First-principles data

silicon dioxide (space group P2_12_12_1), +2% (010) biaxial strain | non-SCC DFTB (tight binding) | energy relative to the unstrained cell: 1.489 meV/atom | mean in-plane stress, positive in tension: 0.883 GPa
BaZnPb2 (space group I4/mmm), +1% uniaxial deformation along [110] | MACE-MPA-0 (machine-learned potential) | energy relative to the unstrained cell: 0.293 meV/atom | uniaxial stress, positive in tension: 0.298 GPa
In4Ga3AlAs8 (space group P-4m2), +3% uniaxial deformation along [110] | MACE-MPA-0 (machine-learned potential) | energy relative to the unstrained cell: 3.004 meV/atom | uniaxial stress, positive in tension: 1.253 GPa
TbMnSb2 (space group P4/nmm), +1.2% (001) biaxial strain | PET-OMat-S (machine-learned potential) | energy relative to the unstrained cell: 2.617 meV/atom | mean in-plane stress, positive in tension: 1.468 GPa